Calculated properties

A neutral aluminum vacancy (V_Al) (site 3 of 4) in ordered AlP0.25As0.75 (Pm) (32 atoms per supercell) was studied in LDA (remark: doubtful: the moment doesn't fit the electron count, so bands are partly filled on this k-mesh), where its cell spin magnetic moment equals 1.397 Bohr magnetons and its maximum local spin moment equals 0.399 Bohr magnetons. Ruthenium incorporated on the tantalum sublattice (Ru_Ta) (site 1 of 2) in β-bismuth tantalate (site fraction 1/4) was studied in mTASK, where its cell spin magnetic moment equals 3 Bohr magnetons. Cl substituting for Se in Mg2CuGaSe4 (I-42m) (1 in 20) was studied in r2SCAN, where its cell spin magnetic moment equals 1 Bohr magnetons and its maximum local spin moment equals 0.263 Bohr magnetons. Within LDA, barium incorporated on the potassium sublattice (Ba_K) (6-fold site) in K2NaBP2 (C2/m) (site fraction 1/12) (remark: doubtful: the moment doesn't fit the electron count, so bands are partly filled on this k-mesh) is found to have a cell spin magnetic moment of 0.748 Bohr magnetons and a maximum local spin moment of 0.141 Bohr magnetons. Within r2SCAN+D3(BJ), tellurium incorporated on the iodine sublattice (Te_I) (site 2 of 3) in ordered ZrI2.5Cl0.5 (Amm2) (20% Te doping) (remark: doubtful) is found to have a cell spin magnetic moment of 0.500 Bohr magnetons and a maximum local spin moment of 0.142 Bohr magnetons. Within r2SCAN, manganese incorporated on the vanadium sublattice (Mn_V) (site 2 of 3) in V2Se3 (Cm) (site fraction 1/12) is found to have a cell spin magnetic moment of 26 Bohr magnetons and a maximum local spin moment of 4.368 Bohr magnetons. Within AM05, a neutral chlorine vacancy (V_Cl) in Cs2BrClF2 (I4mm) (30 atoms per supercell) is found to have a cell spin magnetic moment of 1 Bohr magnetons and a maximum local spin moment of 0.680 Bohr magnetons. A neutral Hg vacancy (site 1 of 3) in Hg3Zn5S8 (Pm) (32-atom cell) was studied in AM05 (remark: doubtful: the moment doesn't fit the electron count, so bands are partly filled on this k-mesh), where its cell spin magnetic moment equals 0.750 Bohr magnetons and its maximum local spin moment equals 0.288 Bohr magnetons. Within r2SCAN, vanadium incorporated on the molybdenum sublattice in monoclinic double perovskite Sr2CaMoO6 (site fraction 1/4) is found to have a cell spin magnetic moment of 1 Bohr magnetons and a maximum local spin moment of 0.239 Bohr magnetons. Manganese incorporated on the cadmium sublattice (Mn_Cd) in wurtzite cadmium selenide (site fraction 1/18) was studied in r2SCAN, where its cell spin magnetic moment equals 5 Bohr magnetons and its maximum local spin moment equals 4.457 Bohr magnetons. Within AK13, Pt substituting for Li in NaLi2AsO4 (Pmn21) (25% Pt) (remark: doubtful) is found to have a cell spin magnetic moment of 0.200 Bohr magnetons and a maximum local spin moment of 0.152 Bohr magnetons. The neutral oxygen self-interstitial (O_i) in MgV2O2F6 (C2) (33 atoms per supercell) was studied in r2SCAN, where its cell spin magnetic moment equals 6 Bohr magnetons and its maximum local spin moment equals 0.930 Bohr magnetons. Cadmium incorporated on the lithium sublattice (Cd_Li) in lithium manganese(III) oxide (LiMnO2) (Fddd) (site fraction 1/8) was studied in r2SCAN, where its cell spin magnetic moment equals 1 Bohr magnetons and its maximum local spin moment equals 4.254 Bohr magnetons. Gallium incorporated on the tin sublattice (Ga_Sn) in RbSn2Cl5 (I4/mcm) (12.5% Ga doping) was studied in LDA+SOC, where its cell spin magnetic moment equals 1.004 Bohr magnetons, its maximum local spin moment equals 0.359 Bohr magnetons and its magnitude of the largest atomic orbital magnetic moment equals 0.001 Bohr magnetons. Silicon incorporated on the boron sublattice (Si_B) (site 2 of 2) in Ba5B4O10F2 (C2/c) (site fraction 1/8) was studied in v2-sregTM, where its cell spin magnetic moment equals 1.04 Bohr magnetons and its maximum local spin moment equals 0.180 Bohr magnetons. Within HSE06, a neutral antimony vacancy (V_Sb) (site 1 of 2) in ordered AlAs0.5Sb0.5 (P3m1) (32 atoms per supercell) (remark: doubtful) is found to have a cell spin magnetic moment of 0.500 Bohr magnetons and a maximum local spin moment of 0.044 Bohr magnetons.